Calculated properties

Al<sub>4</sub>InPSb<sub>4</sub> (I-4)
functional: optB86b-vdW
V/N: 28.5 A^3/atom